Simulation summary

Σ5 (210)[001] symmetric tilt coincidence-site-lattice boundary in CsCl-type NiAl with Co occupying the Ni site, most open Ni substitutional site, solute coverage 1/0.73 nm⁻²
functional: r²SCAN
remark: not checked against measurements
solute binding energy relative to a substitutional site in bulk NiAl, negative if bound: 0.04 eV